Computed values

- RbIBr₆ [R-3m, No. 166], keeping the RbICl₆ lattice: r²SCAN median energy of the optical transitions 1.362 eV